Simulation summary

1. double perovskite NbScBa₂O₆: r²SCAN E_form -3.42 eV/atom
2. ThYB₂N₂ (Amm2): r²SCAN mean atomic volume 12.7 Å^3/atom